DFT results

Ge2Ni2PdTi (P-6m2, no. 187), fixed PdCoNi2Ge2 cell by r2SCAN -> mean density of states in a window of roughly ±0.2 eV centred on EF 0.620 states/eV per atom
Co5Cu3 (Pmm2, no. 25) by PBEsol -> mean density of states in a window of roughly ±0.2 eV centred on EF 0.938 states/eV per atom, spin polarisation near the Fermi level -63.40 %, largest atomic spin magnetic moment 1.606 μB
AlBa6PSb (P-6, no. 174) by PBEsol -> mean density of states in a window of roughly ±0.2 eV centred on EF 0.768 states/eV per atom
AuZnBi (Cmcm) by vdW-DF2 -> mean density of states in a window of roughly ±0.2 eV centred on EF 0.311 states/eV per atom
Au3Zr (Pmmn, no. 59), under biaxial strain of +3% in the (010) plane, other dimensions fixed by OFR2 -> mean density of states in a window of roughly ±0.2 eV centred on EF 0.553 states/eV per atom
NiRu3 (Pmm2, no. 25), under biaxial strain of +1.5% in the (001) plane, other dimensions fixed by PBEsol -> mean density of states in a window of roughly ±0.2 eV centred on EF 1.041 states/eV per atom, average vF 3.496 10⁵ m/s, strain energy 12.08 meV/atom, average in-plane stress (σxx + σyy)/2 (tensile > 0) 10.36 GPa
CaPdSb (P63/mmc) by MS1 -> mean density of states in a window of roughly ±0.2 eV centred on EF 0.836 states/eV per atom
Mg3Pd4Ga2 (P-3m1) by vdW-DF-cx -> mean density of states in a window of roughly ±0.2 eV centred on EF 0.352 states/eV per atom